trigonal Zr27O49 in P3m1, ε_biax = +0.8% in the (11-20) plane by vdW-DF-cx (remark: doubtful: the gap is so narrow that the bands may be crossed or inverted) → computed direct band gap 0.392 eV
Os2Fe4GaSn in Amm2, -2.4% biaxial strain in the (010) plane by PBEsol → a-axis length 4.173 angstrom, length of lattice vector b 5.491 angstrom, cell length c 9.108 angstrom, ρ_calc 12.61 g/cm³, average nearest-neighbor distance 2.528 angstrom, minimum first-shell distance around Os 2.539 angstrom